First-principles data

Zn<sub>2</sub>PtO<sub>4</sub> (space group P4<sub>3</sub>22, tetragonal) | DFT (r2SCAN) | rms atomic displacement of zinc per Cartesian direction at 0 K: 0.041 Å | rms atomic displacement of platinum per Cartesian direction at 0 K: 0.025 Å | rms atomic displacement of oxygen per Cartesian direction at 0 K: 0.051 Å